Computed values

Si interstitial migration in Ta₂AlC in P6₃/mmc, #194 was studied in r2SCAN meta-GGA, where its magnetic moment of Si (at the transition state) equals 0 μB, its relaxation volume (at the transition state) equals 10.1 Å³, its shortest Si-Al distance (at the transition state) equals 2.38 Å and its shortest Si-Ta distance (at the transition state) equals 2.58 Å.